First-principles data

1. tetragonal La2SnO2 (lanthanum tin oxide) in I4/mmm: r2SCAN colour CIELAB (L*) 46, colour CIELAB (a*) 25, colour CIELAB (b*) -24, colour CIELAB (C*) 34
2. monoclinic Hf4Rh2In5 intermetallic in P2/m: r2SCAN electrons per atom (filled shells, In 5p) 2.2, band centre from the Fermi level (filled shells, In 5p) -3.10 eV